Computed values

At the HISS+SOC level, a (100) film of AgZn2GaS4 (about 11 Å thick ({110} on the underlying tetragonal axes), with O for the outermost S) shows a computed smallest direct gap of 3.622 eV.

According to HSE06, monoclinic Ag2Au6Ga2Sb (Cm) has a volume of 18 Å³/atom.

According to HSE03, the (0001) surface of Y2Pt6P (R-3m) (17.0 Å film) (remark: doubtful: it includes the strain energy of another functional's geometry) has a surface energy of 1.0 J/m2.

At the SevenNet-l3i5 (machine-learned potential) level, AgInGeO4 (I-4) shows a volume of 17 Å³/atom.

According to MS-B86bl, monoclinic Sc6P2As3Sb (C2/m) has a density of states within about 0.4 eV of the Fermi level of 0.145 states/eV per atom.

At the r²SCAN level, an Al_{Zn} center in tetragonal ZrAgZn2 (P4/mmm) (1 out of 16) shows a lattice constant a of 3.106 Å, a lattice constant c of 7.022 Å, a mean distance from the doped site to its 13 nearest neighbours of 2.935 Å and a change in volume per atom of 0.280 %.

At the r²SCAN level, a La_{Sr} center (18-fold site) in monoclinic Sr3Ag9In2 (C2/m) (1 out of 6) shows a lattice constant a of 14.91 Å, a lattice constant b of 9.675 Å, a lattice constant c of 4.767 Å, a mean distance from the doped site to its 18 nearest neighbours of 3.652 Å and a change in volume per atom of -0.749 %.

According to HSE06, a Fe_{Ru} center (next to 8 Al) in tetragonal TiTa2Ru5Al2 (P4/mmm) (10% Fe doping) has a density of states within about 0.4 eV of the Fermi level of 0.188 states/eV per atom.

At the PBEsol+D3(BJ) level, a neutral Va_{Br} center in tetragonal CsO4Br (I4_1/amd) (24-atom host supercell) (remark: doubtful: the cell isn't fully relaxed) shows a net spin moment of the cell of 1.074 μB and a largest spin moment on one atom of 0.281 μB.

At the PBEsol level, Pb2CdSeTe2 (C2/m) shows a shear modulus (Hill average) of 21.06 GPa, a Young's modulus (Hill average) of 54.17 GPa, a Poisson's ratio (Hill average) of 0.286, a longitudinal speed of sound in a polycrystal of 2.958 km/s, a transverse speed of sound in a polycrystal of 1.620 km/s and an elastic Debye temperature of 173.7 K.

According to BEEF-vdW, a Fe_{Cu} center in stannite CZGeSe (1 out of 8) (remark: doubtful: the moment doesn't fit the electron count, so bands are partly filled on this k-mesh) has a net spin moment of the cell of 3.368 μB and a largest spin moment on one atom of 2.943 μB.

At the r2SCANh level, a neutral Va_{Cd} center (next to 4 Se) in orthorhombic ordered CdS0.25Se0.75 (Amm2) (32-atom host supercell) shows a computed widest gap near the Fermi level of 1.139 eV, a computed gap between filled and empty levels of 0.000 eV, a net spin moment of the cell of 2 μB and a largest spin moment on one atom of 0.311 μB.

At the HSE06 level, Ta2Nb4VN7 (P-6m2) shows a computed gap between filled and empty levels of 0.000 eV.

At the PET-OMat-S (machine-learned potential) level, the tetragonal CoNi2Cu2Al5(110) surface (P4mm) (d_slab = 6.1 Å) shows a surface energy of 1.4 J/m2.

At the SG4 level, the (010) surface of Pd3Ge (Pnma) (7.8 Å film) shows a work function of 4.3 eV.

At the PBEsol level, the tetragonal ScRu2Ga2(100) surface (P4/mbm) (d_slab = 7.0 Å) shows a density of states within about 0.2 eV of the Fermi level of 0.672 states/eV per atom.

At the HISS level, the (001) surface of Ca2SiO4 (C2/c) (11.9 Å film) (remark: doubtful: it includes the strain energy of another functional's geometry) shows a surface energy of 0.8 J/m2.

At the TPSS level, BaMgY2O5 (Immm) shows a mean electron effective mass of 0.70 m_e.

According to r²SCAN, the tetragonal Mn5ZnGa4(110) surface (P4/mmm) (d_slab = 7.6 Å) has a surface energy of 1.3 J/m2.

At the r2SCAN+D3(BJ)-ATM level, Br substituting for O (2-fold site) in Ba5V5O14 (P-3m1) (1 in 14) (remark: doubtful: the run may have ended in a false, metastable or unconverged electronic or spin state) shows a density of states within about 0.4 eV of the Fermi level of 0.268 states/eV per atom and a spin polarisation near the Fermi level of 95.28 %.

According to rVV10, a Ge_{S} center (site 2 of 3) in monoclinic TiS3 (titanium trisulphide) (P2_1/m) (1 out of 24) has a substitution energy of 1.3 eV.

At the HSE06 level, a neutral Va_{Zr} center (site 2 of 2) in orthorhombic Zr2TiGeO8 (Cmm2) (24-atom supercell, elemental reference states) shows a formation energy of 17.0 eV.

At the r²SCAN level, the (100) surface of BaPt2Ga2 (P4/nmm) (8.9 Å film) shows a mean distance to the nearest neighbour of 2.657 Å, a distance between the film's outermost nuclei of 7.003 Å and a shortest distance between two atoms of 2.479 Å.

At the rVV10 level, Cl substituting for Ga in hexagonal GaTe (P63/mmc) (1 in 16) shows a substitution energy of 0.5 eV.

According to HSE06, Cd substituting for Pd in SrPdGe3 (I4mm) (1 in 5) has a density of states within about 0.4 eV of the Fermi level of 0.263 states/eV per atom.

According to r²SCAN, the tetragonal Co3Pd(100) surface (I4/mmm) (d_slab = 7.2 Å) has a work function of 4.5 eV.

According to rev-vdW-DF2, orthorhombic V3SiC (Cmcm) has a density of states within about 0.4 eV of the Fermi level of 0.638 states/eV per atom.

At the mTASK level, a neutral Zn_{i} center in monoclinic Zn6STe5 (Pm) (24-atom host supercell) shows a computed widest gap near the Fermi level of 0.726 eV and a computed gap between filled and empty levels of 0.079 eV.

According to MS2, Rh3InGaS2 (R-3m) has a formation energy of -0.5 eV/atom.

At the HSE06 level, the (11-20) surface of Ag6InAl (R-3) (11.5 Å film) shows a density of states within about 0.2 eV of the Fermi level of 0.230 states/eV per atom.

According to TASK, a freestanding sheet of trigonal Mg2Ga2S5 (P-3m1) (2 ML) has a hole mass (harmonic mean over directions) of 0.663 m_e.

At the LDA level, Si substituting for Sn (site 5 of 5) in Sn5Ge11 (Pm) (1 in 10) (remark: doubtful: it includes the strain energy of another functional's geometry) shows a substitution energy of -0.1 eV.